Formula, Space group, Functional, Splitting of the top two valence bands [eV]
Hg5O4Br2, Ibam, r2SCAN meta-GGA, 0.00